compound & case & functional & remark & E⊥ of the departing fragment at 11.8 fs [eV] & E⊥ of the departing fragment at 22.3 fs [eV] & E⊥ of the departing fragment at 35.8 fs [eV] & E⊥ of the departing fragment at 49.3 fs [eV] & E⊥ of the departing fragment at 65.8 fs [eV] & E⊥ of the departing fragment at 86.8 fs [eV] \\
\hline
m-HfO2(-111) bearing 2.3 nm⁻² terminal and 2.3 nm⁻² bridging OH, then with F substituted for OH at 3.1 nm⁻² & recoil ejection of HfF from the surface, single-trajectory MD, 22.6 eV recoil of the whole HfF group along the outward surface normal, 5 Hf-O and 1 Hf-F bonds to the surface, Hf 1.85 Å below the highest atom, 1.31 nm² cell, 0 K, departing fragment including ligands taken along by the kicked atoms and excluding any that broke off & r2SCAN molecular dynamics & may be off, as the trajectory didn't conserve energy well & 21.04 & 18.44 & 14.86 & 11.21 & 7.33 & 4.77 \\